crystal & symmetry & system & theory & remark & surface energy σ [J m⁻²] \\
\hline
Cu2SiO3 & Cmc21 & (110) surface, 4.7 Å film & SevenNet-0 (machine-learned potential) & - & 0.51 \\
TaNiCu intermetallic & P$\bar{6}$m2, No. 187 & (11$\bar{2}$0) surface, slab thickness = 4.1 Å & EAM (force field) & - & 1.66 \\
Ag$_3$Sn intermetallic & I4/mmm, No. 139 & (100) surface, slab thickness = 4.2 Å & DFT-r2SCAN & - & 0.78 \\
francium scandium selenide (FrScSe$_2$) & P6$_3$/mmc, No. 194 & (11$\bar{2}$0) surface, slab thickness = 10.0 Å & vdW-DF2 & doubtful: it includes the strain energy of another functional's geometry & 0.32 \\